{"compound": "B2SbAs", "space_group": "P-4m2", "system": "neutral As vacancy, 32-atom cell", "method": "GGA-PBE", "remark": "doubtful", "calculated widest DOS gap near the Fermi level EF [eV]": 0.290}
{"compound": "In2AlGaO6 (indium aluminum gallium oxide)", "space_group": "R3", "method": "r²SCAN", "calculated widest DOS gap near the Fermi level EF [eV]": 2.829, "calculated highest occupied to lowest unoccupied eigenvalue gap [eV]": 2.829}
{"compound": "aluminum phosphide", "space_group": "Imm2", "system": "-1% biaxial strain in the (110) plane", "method": "HSE", "calculated widest DOS gap near the Fermi level EF [eV]": 2.160, "calculated highest occupied to lowest unoccupied eigenvalue gap [eV]": 2.160, "observed": "unstrained AlP (F-43m): band gap = 2.45 eV (300 K, indirect)"}
{"compound": "GaAlN2 (gallium aluminum nitride)", "space_group": "P3m1", "method": "DFT-LDA", "calculated widest DOS gap near the Fermi level EF [eV]": 2.732, "calculated highest occupied to lowest unoccupied eigenvalue gap [eV]": 2.732}